formula	symmetry	system	method	distance of the phosphorus atom from its nominal lattice position [Å]
Mo (molybdenum)	Im3̄m	interstitial nitrogen atom paired with a substitutional phosphorus atom on the molybdenum site, 108-site supercell, 3.52 Å apart, sharing 2 host neighbours, N beside 6 Mo	DFT (r2SCAN)	0.10